Task: estimate the HSE03 result for the Al8W3 (100) surface (C2/m, monoclinic) (8.9 Å thick film) (remark: doubtful: it includes the strain energy of another functional's geometry).
Answer: surface energy per unit area 2.54 J m⁻²

Task: estimate the r2SCAN result for a (10-11)-oriented surface of diindium tritelluride (In2Te3) (R-3c, rhombohedral) (6.1 Å thick film).
Answer: surface energy per unit area 0.10 J m⁻²

Task: estimate the r2SCAN result for the ordered Cd0.75Zn0.25S (11-20) surface (R3m, rhombohedral) (4.0 Å thick film).
Answer: surface energy per unit area 0.37 J m⁻²

Task: estimate the PBEsol result for the Zn3HgS3Se (11-20) surface (R3m, rhombohedral) (5.9 Å thick film).
Answer: surface energy per unit area 0.40 J m⁻²

Q: What does LDA give for the NiCuSrP2 (100) surface (I-4m2, tetragonal) (10.0 Å thick film) (remark: doubtful: it includes the strain energy of another functional's geometry)?
A: The surface energy per unit area is 1.23 J m⁻².

Q: What does r2SCAN give for the (10-10) surface of MgSc2Pd3 (P-3m1) (11.9 Å film)?
A: The surface energy per unit area is 1.40 J m⁻².

Q: What does r2SCAN give for the InPtSr (010) surface (Pnma, orthorhombic) (6.8 Å thick film)?
A: The surface energy per unit area is 0.84 J m⁻².

Q: What does r2SCAN give for the Y2Cs2S3Te (11-20) surface (P3m1, trigonal) (8.3 Å thick film)?
A: The surface energy per unit area is 0.45 J m⁻².

Task: estimate the vdW-DF result for the Zn9Ni2Hf3 (001) surface (Immm, orthorhombic) (10.9 Å thick film) (remark: doubtful: it includes the strain energy of another functional's geometry).
Answer: surface energy per unit area 1.69 J m⁻²

Task: estimate the r2SCAN+D3(BJ)+SOC result for the GaAg2PdY4 (10-10) surface (R-3m, rhombohedral) (7.2 Å thick film) (remark: doubtful: it includes the strain energy of another functional's geometry).
Answer: surface energy per unit area 1.40 J m⁻²

Task: estimate the PET-OMat-S (machine-learned potential) result for the (100) surface of SmCoSb2 (P4/nmm) (4.3 Å film).
Answer: surface energy per unit area 0.70 J m⁻²

Task: estimate the r2SCAN+rVV10 result for the W8V (110) surface (I4/mmm, tetragonal) (13.3 Å thick film).
Answer: surface energy per unit area 3.84 J m⁻²

Q: What does PBEsol give for the (110) surface of TaFe4Al3 (P4/mmm) (8.3 Å film)?
A: The surface energy per unit area is 2.42 J m⁻².

Task: estimate the r2SCAN+rVV10 result for the HfNiAs2 (100) surface (P4/nmm, tetragonal) (3.8 Å thick film).
Answer: surface energy per unit area 1.18 J m⁻²

Q: What does PBEsol give for the Al2InN3 (010) surface (Cc, monoclinic) (14.6 Å thick film)?
A: The surface energy per unit area is 1.98 J m⁻².

Q: What does r2SCAN+SOC give for the (100) surface of AuCu2SiS4 (I-42m) (5.4 Å film) (remark: doubtful: it includes the strain energy of another functional's geometry)?
A: The surface energy per unit area is 0.53 J m⁻².